r²SCAN+rVV10 gives the band of the N-C stretch of CH3 bonded to N (mixed with the C-C stretch of CH3 bonded to C; the lower in wavenumber of 2 such; 2 modes per cell) at the reacting site before the step O-H* + O-Hf(NEtMe)3* → (O)2Hf(NEtMe)2* + HNEtMe (earlier: Hf(NEtMe)4 binds at O-H and loses NEtMe as HNEtMe) on amorphous SiO2 with 4.1 OH per nm² (1.5 nm² cell) (remark: not checked against measurements; one small patch, and a learned potential made the glass) an IR intensity per cell with the field normal to the surface of 32 km/mol.

DFT-PBEsol predicts that the band of the wag of NH2 bonded to Hf and Si (the 3rd highest in wavenumber of 3 such; one mode per cell) at the reacting site before the step N-HfCl3* + NH3 → N-HfCl2(NH2)* + HCl (earlier: HfCl4 binds at N-H and loses Cl as HCl) on β-Si₃N₄(0001) with 6.0 NH₂/nm² and 6.0 NH/nm² (1.5 nm² cell) (remark: not checked against measurements; less sure, as it couples to atoms that were held; rough, from few k-points) has an in-plane infrared intensity Ix + Iy per cell of 150 km/mol.

rev-vdW-DF2 gives the band of the Ge-Si stretch of SiH3 bonded to Ge (mixed with the motion of the slab's own bonds; one mode per cell) at the reacting site after the step SiH4(g) → SiH3* + H* (at two bonded surface atoms (bare Ge and bare Ge)) on otherwise H-passivated (110) surface of Si (1.3 nm² cell) (remark: not checked against measurements; the product may have lower forms) an IR intensity per cell with the field normal to the surface of 0.0 km/mol.

DFT-PBEsol gives the band of the antisymmetric deformation of CH3 bonded to Si (6 modes per cell) at the reacting site after the step O-H* + SiMe3(NMe2) → O-SiMe3* + HNMe2 on hydroxylated m-HfO₂(001) with 7.6 bridging OH/nm² (1.1 nm² cell) (remark: not checked against measurements; the product may have lower forms; rough, from few k-points) an in-plane infrared intensity Ix + Iy per cell of 6.7 km/mol.